D03 Fe3Ga(1 1 0) surface [Fm-3m, no. 225] by r2SCAN → WF 4.7 eV
Fe7 Ge1 [R-3m, no. 166] by r2SCAN → theoretical density 8.11 g cm⁻³, formation energy with respect to competing phases 5 meV per atom, atomization energy per atom 4.62 eV per atom, DOS(E_F) 0.43 per eV per atom
monazite-type CaSeO4 [P21/c] by r2SCAN → theoretical density 3.87 g cm⁻³, formation energy with respect to competing phases 8 meV per atom, atomization energy per atom 4.47 eV per atom; vs experimental value: CaSeO4 (tetragonal, I41/a): density = 3.93 g/cm³
Co3 Ga3 Ge1 [R-3m, no. 166] by r2SCAN → theoretical density 8.40 g cm⁻³, formation energy with respect to competing phases 73 meV per atom, atomization energy per atom 3.89 eV per atom, DOS(E_F) 0.40 per eV per atom
InAlO2 [R-3m] by r2SCAN+rVV10 (remark: without spin-orbit coupling) → calculated band gap 0.0 eV
lead sulphide [Cmcm, no. 63] by the RPA on formation and cohesion (on r2SCAN's orbitals) → RPA atomization energy per atom 3.50 eV per atom, RPA-calculated E_form -0.631 eV per atom; vs experimental value: PbS (Fm-3m): formation enthalpy = -100.4 kJ/mol (298 K); PbS (NaCl type, Fm-3m): cohesive energy = 135.9 kcal/mol
Hg2Ge2As3P [C2], (001) surface by r2SCAN → γ_surf 0.5 J/m^2
D019 Mg3Al by r2SCAN → V/N 21 Å3/atom
TiTaN [P3m1] by r2SCAN → bulk modulus B_0 249 GPa
Al4SnO7 [Pmn21] by r2SCAN → electronic contribution to the dielectric constant from r2SCAN 3.04
Al2 S4 V1 [P-3m1, no. 164] by HSE06 → calculated band gap 1.9 eV
B4 Mn3 Mo3 [Amm2, no. 38] by r2SCAN (remark: the magnetic order is undecided) → total magnetic moment per atom 0.0 μ_B/atom